Calculations on orthorhombic TiNbGe4 (F222) (at a pressure of 20 GPa) with DFT (r2SCAN) yield a volume of 14.3 A^3/atom. With DFT (LDA), we obtain for trigonal MoC (P3m1) a volume of 11.4 A^3/atom. With PET-OMat-S (machine-learned potential), we obtain for rhombohedral ScGaO3 (R3c) a volume of 11.0 A^3/atom. Calculations on monoclinic CoNiSi2 (P21) (uniaxial [001] strain of +2%) with DFT-PBE yield a volume of 11.2 A^3/atom.